Computed values

(001) baddeleyite TiO2 surface, 5.0 Å film by DFT (PBE) → CBM depth below vacuum 4.65 eV [lab value: TiO2 (phase not stated): electron affinity 4.2 eV (approximate, solar cell photoanode)]
Pt3SeS5, sheet by revPBE (remark: doubtful) → CBM depth below vacuum 4.39 eV
(110) CsCl-type RbI surface (Pm-3m), 15.4 Å film by DFT (PBEsol) → CBM depth below vacuum 1.77 eV [lab value: RbI (Fm-3m): electron affinity 1.2 eV]
galena (PbS), (001) slab, 14.7 Å film by HSEsol → CBM depth below vacuum 3.49 eV [lab value: PbS (Fm-3m): electron affinity 4.6 eV (300 K)]
(11-20) InGa2As2Sb surface (P3m1), 8.4 Å film by DFT-LDA → CBM depth below vacuum 4.05 eV
BiSb3Se6 (Cm), sheet, 2 layers by PBEsol+D3(BJ) (remark: doubtful) → CBM depth below vacuum 4.86 eV
1T-HfSe2 (P-3m1), isolated sheet, 2 layers by r²SCAN+rVV10 → CBM depth below vacuum 5.00 eV
(11-20) ordered Ga0.8Al0.2As surface (R3m), 8.1 Å film by r2SCAN meta-GGA → CBM depth below vacuum 3.95 eV
(10-10) ordered Si0.5Sn0.5 surface (P63mc), 11.0 Å film, hydrogen-capped by r2SCAN meta-GGA → CBM depth below vacuum 3.57 eV
SrBiO2I (Cmcm), (100) surface, 5.9 Å film by r2SCAN meta-GGA → CBM depth below vacuum 3.42 eV
WMoS2Se2 (Cm), isolated sheet, 1 layer by DFT (PBEsol) → CBM depth below vacuum 3.79 eV
(10-11) Y2TeO6 surface (R-3), 9.8 Å film by DFT (PBE) → CBM depth below vacuum 3.12 eV
(10-10) 2H-Si0.5Ge0.5 surface, 10.3 Å film, hydrogen-capped by DFT (PBEsol) → CBM depth below vacuum 3.64 eV
(010) BeZn2S2Te surface (Imm2), 5.9 Å film by DFT (PBEsol) → CBM depth below vacuum 3.83 eV
ZrPI, isolated sheet by DFT (PBEsol) (remark: doubtful) → CBM depth below vacuum 4.80 eV
ordered In0.5Ga0.5Se (Cm), isolated sheet, 2 layers by r²SCAN+D3(BJ) (remark: doubtful) → CBM depth below vacuum 4.31 eV
(110) ordered chalcopyrite ZnSnP2 surface, 6.0 Å film by DFT (PBE) → CBM depth below vacuum 4.79 eV [lab value: ZnSnP2 (chalcopyrite, I-42d): electron affinity 4.25 eV]
(110) HfSnO4 surface (I41/amd), 9.6 Å film by DFT (PBE) → CBM depth below vacuum 5.24 eV
(10-10) BaCa2F6 surface (P-3m1), 7.0 Å film by DFT (PBEsol) → CBM depth below vacuum 1.38 eV
(0001) phenacite-type Ge3N4 surface, 7.8 Å film by PBE+D3 → CBM depth below vacuum 5.08 eV
InSb, (110) film, about 9 Å thick by HSE06 hybrid DFT → CBM depth below vacuum 3.65 eV
SnPtS2Se2 (P2/m), isolated sheet, 2 layers by HSE06@PBE → CBM depth below vacuum 4.58 eV
Ga5PAs4 (R3m), (11-20) surface, 7.9 Å film by revTPSS → CBM depth below vacuum 4.05 eV
(010) ZrS2 surface (P21/c), 9.5 Å film by PBE0@PBE → CBM depth below vacuum 2.54 eV